| crystal | symmetry | theory | remark | formation energy from the elements [eV atom⁻¹] |
|---|---|---|---|---|
| tetragonal As2BaNiRu | I-4m2, tetragonal | SevenNet-0 (machine-learned potential) | doubtful: it relaxed to a cell whose proportions differ from the given one's by over 8% | -0.69 |
| Cd3Zn4O7 | R3m | r²SCAN | - | -1.38 |
| trigonal Cd3S3SeZn | P3m1, trigonal | GGA-PBEsol | - | -0.64 |
| monoclinic BiLaO6Sc2 | Cc, monoclinic | GGA-PBEsol | - | -3.00 |
| Hf5TiIn2 | C222 | r²SCAN | - | -0.17 |
| monoclinic AlGaIn2Sb4 | Pm, monoclinic | r²SCAN | - | -0.23 |
| orthorhombic Al3Ga2N5 | Imm2, orthorhombic | r²SCAN | - | -1.27 |
| tetragonal Al3GaIn2P6 | P-4m2, tetragonal | GGA-PBEsol | - | -0.41 |
| rhombohedral Al4InPSb4 | R3m, rhombohedral | MS-PBEl | - | -0.20 |
| rhombohedral GaNZr2 | R-3m, rhombohedral | r²SCAN | - | -1.24 |
| tetragonal CuGe3La | I4mm, tetragonal | DFT-LDA | - | -0.48 |
| monoclinic AlGa4P2Sb3 | Cm, monoclinic | rev-vdW-DF2 | doubtful: it includes the strain energy of another functional's geometry | -0.23 |
| rhombohedral O3RbRu | R-3m, rhombohedral | r²SCAN | - | -1.33 |
| hexagonal AlAuHf | P-62m, hexagonal | PET-OMat-S (machine-learned potential) | - | -0.58 |
| monoclinic As4Ga2In3P | Cm, monoclinic | r²SCAN+D3(BJ) | - | -0.38 |
| tetragonal AlSn3Sr | I4mm, tetragonal | HSE | doubtful: it includes the strain energy of another functional's geometry | -0.23 |